DFT results

At the DFT-PBE level, Hf6TaSi7 (space group C2/m) shows an E_f of -0.49 eV per atom.
At the DFT-PBEsol level, SiGe₅ (space group P2₁) shows an E_f of 0.12 eV per atom.
According to DFT-r2SCAN, Ca₃ZrCAs₂ (space group P6̄m2) has an E_f of -0.69 eV per atom.
According to DFT-PBE, GaTaO₄ (space group Cmc2₁) has an E_f of -2.26 eV per atom.